Calculated properties

formula & system & method & remark & common logarithm of the reaction probability per surface collision from the gas phase at 300 °C, layer blocking not included \\
\hline
elementary step *CH3CH(CH3)OH → *CH3C(CH3)OH + *H on Ru(0001) in the presence of 1.9 adsorbed MeCp per nm² & periodic surface cell of 1.59 square nanometres & harmonic transition-state theory on r2SCAN+rVV10//rev-vdW-DF2 & the same calculation in rev-vdW-DF2 missed its lab check on clean surfaces' barriers; any barrier to entering the layer is left out; may be too fast, as any rise to the separated fragments isn't counted & -3.2 \\
reaction Ir(EtCp)(CO)2* → Ir(cyclo[C(CHCH3)CHCHCHCH])(CO)2* + H* on Ir(111) precovered with 1.9 (EtCp) per nm² & periodic surface cell of 1.61 square nanometres & harmonic transition-state theory on optB88-vdW//rev-vdW-DF2 & the same calculation in rev-vdW-DF2 missed its lab check on clean surfaces' barriers; may be too fast, as any rise to the separated fragments isn't counted & 0.0 \\
the reaction CH3CH2OH* → CH3CHOH* + H* on Rh(111) precovered with 1.9 (EtCp) per nm² & 1.57 nm² cell & harmonic transition-state theory on r2SCAN+rVV10//rev-vdW-DF2 & the same calculation in rev-vdW-DF2 missed its lab check on clean surfaces' barriers; any barrier to entering the layer is left out; the slab's lower magnetic state isn't used & -2.7 \\
SiHCl3* → SiHCl2* + Cl* on Co/Si-terminated CoSi(100) with 1.9 Cp/nm² preadsorbed & periodic surface cell of 1.56 square nanometres & harmonic transition-state theory on r2SCAN+rVV10//rev-vdW-DF2 & the same calculation in rev-vdW-DF2 missed its lab check on clean surfaces' barriers; any barrier to entering the layer is left out; DFT didn't follow the whole path; the slab's lower magnetic state isn't used & -0.3 \\
reaction Mo(CH2CHCH2)Cp(CO)2* → Mo(CH2CHCH2)(CO)2* + (Cp)* on Mo(110) precovered with 4.6 O per nm² & periodic surface cell of 1.75 square nanometres & harmonic transition-state theory on rev-vdW-DF2 & this method missed its lab check on clean surfaces' barriers; the barrier may be too high, as the path starts above the reactants' lowest state; any barrier to entering the layer is left out; DFT didn't follow the whole path; may be too fast, as any rise to the separated fragments isn't counted & 0.0 \\
reaction Ti(N(CH3)2)3(Cp)* → Ti(N(CH3)2)2(Cp)* + N(CH3)2* on Si-terminated C54-TiSi2(111) precovered with 7.7 CH3 per nm² & periodic surface cell of 1.82 square nanometres & harmonic transition-state theory on rev-vdW-DF2 & this method missed its lab check on clean surfaces' barriers; the barrier may be too high, as the path starts above the reactants' lowest state; the surface itself rearranges; the layer rearranges into a higher form than its reference, and a lower one may exist; may be too fast, as any rise to the separated fragments isn't counted & -21.7 \\
SiH2CH3–H bond-breaking step SiH3CH3* → SiH2CH3* + H* on Si-terminated CoSi2(111) with 0.7 iPr-dad nm⁻² preadsorbed & 1.49 nm² cell, iPr-dad: 1,4-diisopropyl-1,4-diazabutadiene & harmonic transition-state theory on optB88-vdW//rev-vdW-DF2 & the same calculation in rev-vdW-DF2 missed its lab check on clean surfaces' barriers; any barrier to entering the layer is left out; DFT didn't follow the whole path; an earlier saddle may be higher & -1.5 \\
surface reaction Si2H6_ad → SiH3SiH2_ad + H_ad on Si-terminated TaSi2(10-12) in the presence of 9.2 coadsorbed Cl per nm² & periodic surface cell of 1.53 square nanometres & harmonic transition-state theory on r2SCAN+rVV10//rev-vdW-DF2 & the same calculation in rev-vdW-DF2 missed its lab check on clean surfaces' barriers; the layer has a lower arrangement that the search missed; the surface itself rearranges; counts from the reactant's rearranged layer; the top may be too high, as its layer is in a higher form than the reactant's; may include a further rebuilding of the surface; the layer is metastable; no saddle was found on the path & -16.3 \\
the reaction SiH3Cl* → SiH2Cl* + H* on Si-terminated NbSi2(10-12) precovered with 9.1 Cl per nm² & 1.53 nm² cell & harmonic transition-state theory on r2SCAN+rVV10//rev-vdW-DF2 & the same calculation in rev-vdW-DF2 missed its lab check on clean surfaces' barriers; the layer has a lower arrangement that the search missed; the surface itself rearranges; counts from the reactant's rearranged layer; the top may be too high, as its layer is in a higher form than the reactant's; the search may have missed a lower arrangement of the layer; may include a further rebuilding of the surface; the barrier may be far too high, as the top wasn't joined to the reactant; no saddle, as the path falls straight to the products & -6.2 \\
reaction HI* → H* + I* on Al-terminated γ-TiAl(110) precovered with 7.3 I per nm² & periodic surface cell of 1.37 square nanometres & harmonic transition-state theory on optB88-vdW//rev-vdW-DF2 & the same calculation in rev-vdW-DF2 missed its lab check on clean surfaces' barriers; the layer has a lower arrangement that the search missed; the surface itself rearranges; counts from the reactant's rearranged layer; the search may have missed a lower arrangement of the layer; may include a further rebuilding of the surface & -2.7 \\